YB2 (space group P6/mmm) (on the lattice of ScB2) was studied in PET-OMAD-S (machine-learned potential), where its lowest zone-center optical phonon frequency (negative if imaginary) equals 464.9 cm-1.